C in Fd-3m, cubic, compressive loading in the [110] direction, uniaxial stress state / r²SCAN / d(C–C) of the most stretched bond at a compressive strain of 22% 1.525 Å / d(C–C) of the most stretched bond at a compressive strain of 22.8% 1.527 Å / d(C–C) of the most stretched bond at a compressive strain of 24% 1.534 Å / d(C–C) of the most stretched bond at a compressive strain of 24.5% 1.537 Å / d(C–C) of the most stretched bond at a compressive strain of 25% 1.547 Å / d(C–C) of the most stretched bond at a compressive strain of 26% 1.599 Å